{"formula": "Ca5Ge3O", "sg": "Fmmm", "case": "Co(Ge) defect (8-fold site), 1 in 12", "xc": "r²SCAN", "substitutional energy [eV]": 2.61}
{"formula": "Sn5Ge7", "sg": "P2", "case": "neutral Ge vacancy (site 2 of 4), 24-atom cell", "xc": "DFT-LDA", "mean density of states in a window of roughly ±0.4 eV centred on E_F [states/eV per atom]": 0.246}
{"formula": "InGa2N2As", "sg": "P3m1", "case": "(11-20) surface, 7.1 Å film", "xc": "HSE", "theoretical band gap [eV]": 1.19}
{"formula": "ScInN2", "sg": "Pmma", "case": "As(N) defect (next to 5 In and 1 Sc), 1 in 16", "xc": "GGA-PBEsol", "theoretical energy gap between occupied and unoccupied states [eV]": 0.085}
{"formula": "Mg3ZnAl3", "sg": "P63/m", "case": "Ga(Al) defect, 1 in 12", "xc": "DFT-LDA", "remark": "doubtful: it includes the strain energy of another functional's geometry", "substitutional energy [eV]": -0.17}
{"formula": "Ca3TlN", "sg": "Pm-3m", "case": "Pb substituting for Ca, 1 in 24", "xc": "optB88-vdW", "remark": "doubtful: it includes the strain energy of another functional's geometry", "substitutional energy [eV]": 1.35}
{"formula": "(010) BaCu2Te2 surface", "sg": "Pnma", "case": "4.4 Å film", "xc": "BEEF-vdW", "theoretical band gap [eV]": 1.15}
{"formula": "BaSr2Zn3O6", "sg": "C2", "xc": "MACE-MPA-0 (machine-learned potential)", "v_t (polycrystal) [km s⁻¹]": 2.392, "Debye temperature derived from elastic moduli [K]": 314.6}
{"formula": "NiRh2S4", "sg": "I41/amd", "case": "Bi substituting for Ni, 1 in 4", "xc": "MS-PBEl", "remark": "doubtful: it includes the strain energy of another functional's geometry", "substitutional energy [eV]": 1.50}
{"formula": "ZrTi5C6", "sg": "C2/m", "xc": "rev-vdW-DF2", "mean density of states in a window of roughly ±0.4 eV centred on E_F [states/eV per atom]": 0.166}
{"formula": "(100) TiSbTe surface", "sg": "Immm", "case": "11.1 Å film", "xc": "r2SCAN+SOC", "theoretical band gap [eV]": 0.00}
{"formula": "(11-20) InGa4N2As3 surface", "sg": "R3m", "case": "5.6 Å film", "xc": "HSEsol", "remark": "doubtful: the cell's symmetry or starting geometry may have kept it from a lower structure", "valence band maximum below the vacuum level [eV]": 5.44}
{"formula": "Mo3Si4", "sg": "I4/mmm", "case": "neutral Si(Mo) defect (14-fold site), 35-atom cell, Si-rich", "xc": "PET-OMAD-S (machine-learned potential)", "formation enthalpy [eV]": 0.71}
{"formula": "(100) Co2AgCu surface", "sg": "I4/mmm", "case": "8.9 Å film", "xc": "r²SCAN", "mean nearest-neighbor separation [Å]": 2.503, "film thickness measured between the outermost atomic centers [Å]": 7.528, "minimum distance between any two atoms [Å]": 2.432}
{"formula": "Ta4Mo", "case": "(001) film, about 8 Å thick ({100} on the underlying cubic axes), with Nb for the outermost Ta", "xc": "HSE", "theoretical band gap [eV]": 0.00}
{"formula": "(100) CaTiIr2Ge surface", "sg": "I-4m2", "case": "8.1 Å film", "xc": "r²SCAN", "mean nearest-neighbor separation [Å]": 2.566, "film thickness measured between the outermost atomic centers [Å]": 6.030, "minimum distance between any two atoms [Å]": 2.412}
{"formula": "cubic Laves phase LaAl2", "sg": "Fd-3m", "case": "Cd substituting for Al, 1 in 32", "xc": "r²SCAN", "mean density of states in a window of roughly ±0.4 eV centred on E_F [states/eV per atom]": 0.516}
{"formula": "La6BiSe5", "sg": "C2/m", "xc": "GGA-PBEsol", "mean density of states in a window of roughly ±0.4 eV centred on E_F [states/eV per atom]": 0.565, "G_VRH [GPa]": 34.98, "polycrystalline Young's modulus (Hill) [GPa]": 90.23, "Poisson's ratio (Voigt–Reuss–Hill average)": 0.290, "speed of sound (longitudinal, polycrystalline) [km s⁻¹]": 4.120, "v_t (polycrystal) [km s⁻¹]": 2.242}
{"formula": "Sc4AgAl3", "sg": "Pmmm", "case": "neutral Sc(Al) defect (site 1 of 2), 32-atom cell, from the pure elements", "xc": "r²SCAN", "formation enthalpy [eV]": 1.02}
{"formula": "BaAuSn3", "sg": "I4mm", "case": "Pd(Au) defect, 1 in 5", "xc": "HSE", "mean density of states in a window of roughly ±0.4 eV centred on E_F [states/eV per atom]": 0.257}
{"formula": "PdIn", "case": "slab model of the (001) surface, about 10 Å thick, with Al for the outermost In", "xc": "GGA-PBEsol", "mean nearest-neighbor separation [Å]": 2.616, "thickness between the outermost atoms [Å]": 8.215, "nearest-neighbour separation between a substitutional atom and the host film [Å]": 2.496}
{"formula": "Sc3Mo4", "sg": "I4/mmm", "case": "(001) surface, 12.6 Å film", "xc": "HISS", "remark": "doubtful: it includes the strain energy of another functional's geometry", "surface energy per unit area [J m-2]": 0.86}
{"formula": "Ti2Al", "sg": "P-62m", "xc": "MEAM (force field)", "V/N [Å³/atom]": 16.8}
{"formula": "Zr2PtNi2", "sg": "P4/mbm", "case": "Pd(Pt) defect, 1 in 6", "xc": "BEEF-vdW", "substitutional energy [eV]": 0.67}
{"formula": "(10-10) UCuGa surface", "sg": "P63/mmc", "case": "15.8 Å film", "xc": "PBEsol+SOC", "theoretical band gap [eV]": 0.00}
{"formula": "(110) Y5CuGa4 surface", "sg": "P4/mmm", "case": "4.9 Å film", "xc": "GGA-PBEsol", "work function [eV]": 3.20}
{"formula": "ScCu9In2", "sg": "C2/m", "case": "neutral V(Cu) defect (site 3 of 3), 36-atom cell, from the pure elements", "xc": "PET-MAD-S 1.6 (machine-learned potential)", "formation enthalpy [eV]": 0.98}
{"formula": "BaScP", "sg": "P4/nmm", "xc": "PET-MAD-S 1.6 (machine-learned potential)", "G_VRH [GPa]": 10.81, "polycrystalline Young's modulus (Hill) [GPa]": 28.51, "stiffness matrix element C11 [GPa]": 72.09, "stiffness matrix element C12 [GPa]": 23.11, "stiffness matrix element C13 [GPa]": 11.05, "stiffness matrix element C33 [GPa]": 28.75}
{"formula": "BeCdHgS3", "sg": "P3m1", "case": "neutral V(S) defect (next to 3 Cd and 1 Hg), 24-atom cell, from the pure elements", "xc": "AM05", "remark": "doubtful: it includes the strain energy of another functional's geometry", "formation enthalpy [eV]": 1.74}
{"formula": "Al2B5N7", "sg": "Cm", "case": "neutral V(N) defect (site 1 of 4), 70-atom cell", "xc": "rVV10", "M_tot per cell [Bohr magnetons]": 1, "maximum atom-resolved spin moment [Bohr magnetons]": 0.120}
{"formula": "MgAl2Se4", "sg": "P-42m", "case": "As(Se) defect, 1 in 16", "xc": "r2SCAN+D4", "remark": "doubtful: it includes the strain energy of another functional's geometry", "substitutional energy [eV]": 2.08}
{"formula": "Co2TlSe2", "sg": "I4/mmm", "case": "(101) surface, 3.6 Å film", "xc": "SevenNet-l3i5 (machine-learned potential)", "surface energy per unit area [J m-2]": 0.43}